Simulation summary

With r2SCAN ΔSCF on r2SCAN+rVV10 geometries, we obtain for a surface Pt atom (bonded to 9 Pt, and to N of the adsorbate; 0.2 Å above the adsorbate-free surface's top heavy atom) beside reacted SiMe3(NHSiMe3) (split into C5H16NSi2 (on Pt) and CH3 (on Pt)) on pristine Pt(111) (coverage 0.94 per nm²) (remark: its lab check passed, but had no case like this; other products may be lower) a core-level Pt 4f7/2 binding energy (from the Fermi level, calibrated to one measured line) of 71.25 eV, a core-level Pt 4f7/2 binding-energy shift (relative to the substrate's own line) of 0.18 eV, an initial-state part of the Pt 4f7/2 shift (relative to the substrate's own line) of 0.08 eV and a final-state (screening) part of the Pt 4f7/2 shift (relative to the substrate's own line) of 0.10 eV.